Computed values

Zr2Ga/InGaP2(001) by DFT-r2SCAN → interfacial energy σ -0.71 J/m^2
substitutional C on the Si site at the Ti5Si3(10-11)/Si(001) interface, impurity sheet density 0.56×10¹⁴ cm⁻² by DFT-r2SCAN (remark: another sort of site lies lower; the contact is strongly strained; an idealized interface; this method failed its lab check) → ΔE_seg (bulk Si → interface) -0.81 eV, E_seg (relative to bulk Ti5Si3) -0.96 eV
skutterudite IrAs3(110)/orthorhombic SnS(100) by r²SCAN+rVV10 → separation work 0.95 J/m^2, shortest distance across the interface 2.38 Å, interface dipole potential 0.47 eV
cubic YB12(100)/tetragonal CuBSe2(101) by r²SCAN+rVV10 (remark: this method failed a lab check: work of separation) → separation work 1.75 J/m^2
tetragonal LuVO4(100)/rhombohedral RbDyO2(0001) by r²SCAN+rVV10 → separation work 0.48 J/m^2, shortest distance across the interface 2.99 Å, interface dipole potential 3.16 eV
cubic TiPtGe(110)/tetragonal BaTiO3(100) by r²SCAN+rVV10 → separation work 1.82 J/m^2, shortest distance across the interface 1.99 Å, interface dipole potential 0.34 eV
Cu(001) on MgB2(10−11) (aluminium diboride structure) by r²SCAN+rVV10 → ideal work of separation (W_sep) 2.79 J/m^2, adhesion energy Wad (capped at twice the metal's surface energy) 2.79 J/m^2, contact angle θ 68 degrees, interfacial separation 1.69 Å
tetragonal PbTiO3(210)/MoSi2-type OsAl2(110) by r²SCAN+rVV10 → separation work 1.52 J/m^2, shortest distance across the interface 1.85 Å, interface dipole potential -0.54 eV
fluorite-type PtIn2(111)/hexagonal Ta2AlC(0001) by r²SCAN+rVV10 → separation work 2.99 J/m^2, shortest distance across the interface 2.77 Å, contact potential across the interface -0.99 eV
orthorhombic Cu2SnTe3(101)/rhombohedral Sb2TeSe2(0001) by r²SCAN+rVV10 (remark: this method failed a lab check: work of separation) → separation work 0.38 J/m^2
tetragonal MoO2(100)/α-Cr2O3(01-12) by r²SCAN+rVV10 (remark: this method failed a lab check: work of separation) → separation work 2.43 J/m^2
hexagonal Nb2GaC(10-10)/tetragonal SnO2(110) by r²SCAN+rVV10 → shortest distance across the interface 1.99 Å, interface dipole potential -1.77 eV
C2/m Zn2V2O7(021) on F-43m CuCl(110) by r²SCAN+rVV10 with HSE06 band edges → valence-band edge of the film above that of the substrate -2.13 eV, conduction-band edge of the film above that of the substrate -1.05 eV
marcasite-type NiSb2(101) contact on rhombohedral RbIO3(11-20) by r²SCAN+rVV10 with HSE06 band edges (remark: this method failed a lab check: a barrier's change between two metals on one substrate) → n-type SBH 1.46 eV, p-type SBH 2.12 eV
amorphous Y0.7Hf0.3O1.65/4H-SiC by DFT-r2SCAN (remark: a learned potential made the glass) → density of the insulating layer 6.250 g/cc, ε∞ of the gate dielectric 3.894
amorphous HfO2–Ta3Ca interface by DFT-r2SCAN (remark: a learned potential made the glass; this method failed a lab check: effective work function on HfO₂) → EWF 3.357 eV